lead monotelluride (PbTe) in Cmcm by r2SCAN+rVV10 -> first-neighbor distance r(Pb–Te) 3.01 angstrom